First-principles data

crystal, symmetry, system, theory, remark, formation energy per atom [eV per atom]
Mo2Zr2S5Te3, P3m1, -, rSCAN, doubtful: it includes the strain energy of another functional's geometry, -0.96
Nb₂WTaSi₄P₄, #107, -, r²SCAN+SOC, -, -0.57
Co2Al2Cu3, I4mm, -, HSE06, doubtful: it includes the strain energy of another functional's geometry, -0.21
RbIBr₆, #166, -, PET-MAD-S 1.6 (machine-learned potential), -, -0.68
Rh₃Pt₁₂Co, #123, -, r2SCAN, doubtful: it includes the strain energy of another functional's geometry, -0.03
AlCuIr, #74, -, LDA, -, -0.30
CuK₄Cl₅, #160, -, HSE06, -, -1.62
1T-niobium diselenide, -, -, LDA, doubtful: it includes the strain energy of another functional's geometry, -0.85
C₂₆H₁₂S₈, #2, -, rVV10, -, 0.04
Li2Ge2Se3, C2/m, -, HSE06, -, -0.64
Zr4AuHgC2, P-6m2, -, PET-OMAD-S (machine-learned potential), -, -0.74
Ni₄BGe, #123, -, r2SCAN, -, -0.16
PtRbO₆I, #163, -, LDA, doubtful: it includes the strain energy of another functional's geometry, -0.92
L21 AlPd₂Ti, -, -, PET-OMat-S (machine-learned potential), -, -0.75
Ir₃Te₂, #155, -, PBEsol, -, 0.22
Bi₄SeSTe₄, #12, "C2/m chemical order, 100% hetero-pairs", PET-MAD-S 1.6+D3(BJ) (machine-learned potential), -, -0.33